First-principles data

With vdW-DF-cx, we obtain for the (110) cubic LiMoOsAl surface (F-43m) (8.5 Å film) an electronic density of states near the Fermi level (within about 0.2 eV) of 0.694 states/eV per atom.
With r2SCAN, we obtain for the (0001) rhombohedral V3Ru2Fe2 surface (R-3m) (5.9 Å film) (remark: doubtful) an electronic density of states near the Fermi level (within about 0.2 eV) of 0.870 states/eV per atom, a DOS spin polarization near E_F of -32.88 % and a maximum spin magnetic moment on a single atom of 2.918 Bohr magnetons.
With PBEsol, we obtain for La3PuBr12 (P-6) a total magnetic moment per atom of 0.3 μB per atom.
Calculations on the (001) monoclinic Mn3Co2 surface (C2/c) (5.8 Å film) with r2SCAN yield a total magnetic moment per atom of 2.7 μB per atom.
Calculations on a two-dimensional crystal of monoclinic HfTaSe2Te2 (Cm) (1 layer) with HSE06+D3(BJ) yield an electronic density of states near the Fermi level (within about 0.2 eV) of 0.362 states/eV per atom.
With HSEsol, we obtain for the (11-20) surface of LaNiGa (P63/mmc) (8.5 Å film) (remark: doubtful: it includes the strain energy of another functional's geometry) a specific surface energy of 1.2 J m⁻².
With r2SCAN, we obtain for the (100) tetragonal PdNiAu6 surface (I4/mmm) (10.1 Å film) a specific surface energy of 1.2 J m⁻².
With r2SCAN+D3(BJ)-ATM, we obtain for V3S4 (P63/m) an electronic density of states near the Fermi level (within about 0.4 eV) of 0.506 states/eV per atom.
With LDA, we obtain for Mn2FeGa (Fm-3m) (remark: doubtful: it includes the strain energy of another functional's geometry) a heat of formation of 0.0 eV atom⁻¹.
Calculations on the (010) orthorhombic V3WRu2 surface (Cmmm) (19.1 Å film) with HSEsol (remark: doubtful: it includes the strain energy of another functional's geometry) yield a specific surface energy of 3.4 J m⁻².
Calculations on the (100) surface of orthorhombic TiSi (titanium monosilicide) (Cmmm) (5.4 Å film) with r2SCAN+rVV10 yield an electronic density of states near the Fermi level (within about 0.2 eV) of 0.767 states/eV per atom.
Calculations on a two-dimensional crystal of monoclinic BiSb5SeTe8 (Cm) (1 layer) with PBEsol+D3(BJ) (remark: doubtful: it includes the strain energy of another functional's geometry) yield a heat of formation of 0.0 eV atom⁻¹.
With LDA, we obtain for a neutral Se vacancy in CuAlSe2 (P42/m) (32-atom cell, from the pure elements) (remark: doubtful: it includes the strain energy of another functional's geometry) a defect formation energy of 2.4 eV.
With r2SCAN+D3(BJ)-ATM, we obtain for rhombohedral LaLuGa2O6 (R32) a frequency of the highest optical mode at Γ in the computed cell of 730.8 cm⁻¹.
Calculations on Hg substituting for Au in CsAuZnTe2 (Cmme) (12.5% Hg) with WC yield a net spin magnetisation per cell of 0.900 Bohr magnetons and a maximum spin magnetic moment on a single atom of 0.210 Bohr magnetons.
With LDA, we obtain for aluminum substituting for tin in Sr2PbO4-type cadmium stannate (1 in 4) a net spin magnetisation per cell of 1 Bohr magnetons and a maximum spin magnetic moment on a single atom of 0.150 Bohr magnetons.